Calculated properties

orthorhombic Ni1 Ta5 in Cmmm
functional: TASK
electronic DOS in a window of about ±0.2 eV centered on the Fermi energy: 0.888 states/eV per atom

CsKPb2As2 in P3m1
functional: WC
electron band mass: 1.36 m₀

Zr6WSb2 in P-62m
functional: r2SCAN meta-GGA
stiffness matrix element C33: 155.1 GPa
stiffness matrix element C44: 71.37 GPa
Poisson's ratio ν<sub>H</sub> in the Hill approximation: 0.344
polycrystalline longitudinal elastic wave velocity v<sub>l</sub>: 4.578 km/s
isotropic aggregate V<sub>S</sub>: 2.235 km/s
Debye temperature from elastic wave velocities: 266.1 K

cubic Al1 Ir1 Li1 V1 in F-43m
functional: optB86b-vdW
mean atomic volume: 13.2 A^3/atom